Calculated properties

Task: estimate the r2SCAN result for CaLaNiRh [Amm2].
Answer: unscreened free-electron (Drude) plasma energy 1.87 eV, minimum unscreened plasma energy over polarizations 1.52 eV, lowest bulk plasmon energy 9.39 eV, solar absorptance at zero transmittance 44 %, luminous transmittance T_lum for a 10 nm thin film 23 % and spectral extent of optical hyperbolicity 0.00 eV

Q: What does r2SCAN give for Ca3SrGeSi3 [Pmm2, No. 25]?
A: The unscreened free-electron (Drude) plasma energy is 2.50 eV, the minimum unscreened plasma energy over polarizations is 1.68 eV, the lowest bulk plasmon energy is 12.80 eV, the solar absorptance at zero transmittance is 63 %, the luminous transmittance T_lum for a 10 nm thin film is 33 % and the spectral extent of optical hyperbolicity is 0.02 eV.

Q: What does r2SCAN give for ZrAl2 [P63/mmc]?
A: The unscreened free-electron (Drude) plasma energy is 1.82 eV, the minimum unscreened plasma energy over polarizations is 1.72 eV, the lowest bulk plasmon energy is 16.47 eV, the solar absorptance at zero transmittance is 42 %, the luminous transmittance T_lum for a 10 nm thin film is 17 % and the spectral extent of optical hyperbolicity is 0.00 eV.

Q: What does r2SCAN give for Ti12Zr6O [R-3m, No. 166]?
A: The unscreened free-electron (Drude) plasma energy is 2.52 eV, the minimum unscreened plasma energy over polarizations is 2.37 eV, the lowest bulk plasmon energy is 9.29 eV, the negative of the ratio of the real to the imaginary part of the permittivity at 633 nm is 0.03, the solar absorptance at zero transmittance is 39 % and the luminous transmittance T_lum for a 10 nm thin film is 17 %.